Computed values

formula, symmetry, system, theory, surface energy of the most stable (110) termination [J/m^2], WF of the (110) termination with the lowest surface energy [eV]
Zr4MoZn3, P4/mmm, face: (1 1 0), r2SCAN, 1.77, 4.08
rhombohedral Sc₄AgZn₃ intermetallic, R3̄m, face: (1 1 0), r2SCAN, 1.25, 3.79